DFT results

formula	case	functional	remark	result
diamond (C)	substitutional gadolinium, BTE-RTA, T = 300 K, q = -1, n_def = 1e20 cm⁻³, carrier-phonon scattering not included	r2SCAN + T-matrix and Boltzmann transport	this method missed its lab check on dopants that give free carriers	50% accumulation frequency of the lattice thermal conductivity 13 THz; cutoff phonon mean free path for 50% accumulation of κ_lat 110 nm
planar-constrained hexagonal h-Al0.75Sc0.25N with 16.7% of the cations replaced by La	wz (0001) in-plane lattice, ε_∥ = +3%, 1 SQS, Al28Sc12La8N48	r2SCAN+rVV10	-	average Bader charge of Al 2.48 e; average Bader charge of La 1.78 e; average Bader charge of Sc 1.87 e; average Bader charge of N -2.21 e